First-principles data

When a neutral Hg vacancy in YHg in Pm-3m, no. 221 (in the yttrium-rich limit, using a cell of 32 atoms) is calculated with PET-MAD-S 1.6 (machine-learned potential), the defect formation enthalpy ΔH$_{f}$ is 0.55 eV.